Calculated properties

CsK4 (space group C2/m) was studied in WC, where its electronic DOS g(E_F) equals 0.766 states/eV per atom.
a MoWAl(1 0 0) slab (space group I4mm) (4.8 Å film) was studied in GGA-PBEsol, where its surface energy σ equals 3.14 J m⁻².
Within GGA-PBEsol, a KSbO₃(101̄1) slab (space group R3̄) (13.6 Å film) is found to have a surface energy σ of 0.66 J m⁻².
Within GGA-PBE, a B27 TiSi(1 0 0) slab (9.7 Å film) (remark: doubtful: it includes the strain energy of another functional's geometry) is found to have a surface energy σ of 2.37 J m⁻².